Computed values

* Br1 In1 Pb1 S2 [P2_1/m]: r2SCAN+rVV10 electron effective mass at 5° from the c axis 0.25 m_e, effective electron mass at 5° to the a* axis 0.70 m_e, electron effective mass along b 0.81 m_e
* I6 Rb1 Sn1 Tm1 [P312]: r2SCAN+rVV10 ab-plane effective electron mass 1.7 m_e, effective mass of electrons along the crystallographic c axis 2.6 m_e
* CaIn2Te4 [Cccm]: r2SCAN+rVV10 electron mass parallel to the a-axis 0.21 m_e, effective mass of electrons along the crystallographic c axis 0.36 m_e, electron effective mass along b 0.49 m_e
* Ag1 I4 La1 [C2/m]: r2SCAN+rVV10 electron effective mass along b 0.67 m_e, electron mass parallel to the a-axis 6.5 m_e
* Ag1 Ca2 La1 S4 [P2/m]: r2SCAN effective electron mass m*_e (∥ [101]) 0.39 m_e, electron effective mass along b 0.41 m_e, electron effective mass m_e* at 2° to [10−1] 9.3 m_e
* Ba1 S4 Sc2 [Pnma]: r2SCAN electron effective mass along b 0.34 m_e, effective mass of electrons along the crystallographic c axis 0.88 m_e, electron mass parallel to the a-axis 1.3 m_e
* Mg2 P2 Se6 [R-3]: r2SCAN+rVV10 ab-plane effective electron mass 0.44 m_e
* NH4TcO4 [I41/a]: r2SCAN+rVV10 ab-plane effective electron mass 2.4 m_e, effective mass of electrons along the crystallographic c axis 11 m_e
* lanthanum(III) sulfide [R-3c]: r2SCAN+rVV10 ab-plane effective electron mass 1.4 m_e, effective mass of electrons along the crystallographic c axis 2.1 m_e
* Cu2 Ge1 S4 Sr1 [C2]: r2SCAN effective mass of electrons at an angle of 15° to the normal of the ab plane 0.44 m_e, electron effective mass along b 0.48 m_e, electron effective mass at 15° from the a axis 0.66 m_e
* 3R-molybdenum(IV) telluride [R3m]: r2SCAN+rVV10 ab-plane effective electron mass 0.65 m_e, effective mass of electrons along the crystallographic c axis 0.62 m_e
* Fr1 Gd1 Mo2 O8 [P-3m1]: r2SCAN+U ab-plane effective electron mass 1.1 m_e, effective mass of electrons along the crystallographic c axis 4.7 m_e
* NaUO2F2 [P21/c]: r2SCAN+U effective mass of electrons along the crystallographic c axis 3.0 m_e
* C12H10ClFN2O2 [P-1]: r2SCAN+rVV10 effective mass of electrons (18° from the normal to the a–c plane) 3.7 m_e, electron effective mass m_e* at 11° to [10−1] 6.0 m_e, electron effective mass m_e* at 14° to [111] 31 m_e
* Ca1 I3 Rb1 [Cmcm]: r2SCAN+rVV10 electron mass parallel to the a-axis 0.37 m_e, electron effective mass along b 0.81 m_e, effective mass of electrons along the crystallographic c axis 1.8 m_e
* Ac1 K1 Li2 Sb2 [P-3m1]: r2SCAN+rVV10 ab-plane effective electron mass 0.50 m_e, effective mass of electrons along the crystallographic c axis 1.5 m_e